DFT results

Q: What does GGA-PBEsol give for Ga substituting for Cu in Rb2CuCl2Br2 [P21/c] (1 in 4)?
A: The lattice constant a is 8.886 Å, the lattice constant b is 7.074 Å, the lattice constant c is 7.075 Å, the mean distance from the doped site to its 6 nearest neighbours is 2.439 Å and the change in volume per atom is 2.888 %.

Q: What does GGA-PBEsol give for Mg2Pb2SnS5 [R-3m]?
A: The lattice constant a is 3.929 Å, the lattice constant c is 49.29 Å, the density is 5.608 g/cm³, the mean distance to the nearest neighbour is 2.764 Å and the shortest distance between two atoms is 2.653 Å.

Q: What does HSE give for Cl at the Br position (site 2 of 2) in CaHBr2 [P-1] (1/16 substitution)?
A: The lattice constant a is 4.275 Å, the lattice constant b is 7.407 Å and the mean distance from the doped site to its 3 nearest neighbours is 2.763 Å.

Task: estimate the r²SCAN result for ScPt5Si [P4/mmm].
Answer: lattice constant a 3.951 Å, lattice constant c 7.013 Å, density 15.90 g/cm³, mean distance to the nearest neighbour 2.553 Å and mean distance from Si to its 8 nearest neighbours 2.457 Å

Q: What does GGA-PBEsol give for Se at the At position in CaHOAt [C2/m] (1/8 substitution)?
A: The lattice constant a is 12.38 Å, the lattice constant b is 4.008 Å, the lattice constant c is 7.214 Å, the mean distance from the doped site to its 2 nearest neighbours is 2.940 Å and the change in volume per atom is -2.088 %.

Task: estimate the HSE result for Cr at the Si position in post-perovskite magnesium metasilicate (with 16.7% chromium).
Answer: lattice constant a 2.706 Å, lattice constant b 9.112 Å, lattice constant c 6.698 Å, mean distance from the doped site to its 6 nearest neighbours 1.889 Å and change in volume per atom 2.087 %

Q: What does r²SCAN give for CuIn4AlSe8 [P-42m]?
A: The lattice constant a is 5.837 Å and the lattice constant c is 11.31 Å.

Task: estimate the r²SCAN result for Ag7Cu2 [R-3].
Answer: lattice constant a 4.939 Å and lattice constant c 20.57 Å